Calculated properties

## Ti$_2$ZnGe$_3$ (Amm2)
r²SCAN results
DOS within ~0.2 eV of E$_F$: 0.474 states/eV per atom